Simulation summary

At the DFT (r2SCAN) level, monoclinic Zr4RuPt3Ge4 [Pm, monoclinic] shows a calculated band gap of 0.00 eV. At the AM05 level, tetragonal Cu3Sc2AlSiSe8 [P-4, tetragonal] shows a calculated band gap of 1.17 eV.